Within r²SCAN, InKS$_2$ (R$\bar{3}$m) is found to have a hole mass (in the ab plane) of 0.64 m_e and a hole mass (along c) of 6.3 m_e. Cs2(N3)Cl (P4/mbm) was studied in r2SCAN+rVV10, where its hole mass (in the ab plane) equals 2.0 m_e. Within r²SCAN, Pb$_2$AgLiF$_6$ (R$\bar{3}$) is found to have a hole mass (in the ab plane) of 16 m_e. Ag$_3$FrF$_6$ (P1) was studied in r²SCAN, where its hole mass (at 16° from [10−1]) equals 1.6 m_e, its hole mass (at 16° from the normal to the ac plane) equals 3.2 m_e and its hole mass (along [101]) equals 33 m_e. GdYScSbO7 (Imma) was studied in r²SCAN, where its hole mass (along a) equals 0.60 m_e, its hole mass (along b) equals 2.0 m_e and its hole mass (along c) equals 4.7 m_e. Np$_2$LaLiO$_8$ (Cmmm) was studied in r²SCAN, where its hole mass (along a) equals 21 m_e and its hole mass (along b) equals 36 m_e. AgNb(AsO4)2 (P-3m1) was studied in r²SCAN, where its hole mass (in the ab plane) equals 3.7 m_e and its hole mass (along c) equals 11 m_e. VTl$_2$RbCl$_5$ (Immm) was studied in r2SCAN+U+rVV10, where its hole mass (along b) equals 4.8 m_e.